Calculated properties

aminated m-HfO2(001) with 3.8 bridging NH2/nm² and 3.8 bridging OH/nm², surface Hf atom (bonded to 5 O and N, and to As of the adsorbate; 1.3 Å below the adsorbate-free surface's top heavy atom) beside intact adsorbed AsH3, coverage 0.95 × 10¹⁴ cm⁻² | r2SCAN ΔSCF on r2SCAN+rVV10 geometries (remark: its lab check passed, but had no case like this; the surface is metastable, as it has a lower form; its calibration, in a metal, may not carry over; less sure for a transition metal in a compound) | Hf 4f7/2 binding energy (referenced to the vacuum level of the adsorbate-free surface, calibrated to one measured line): 20.58 eV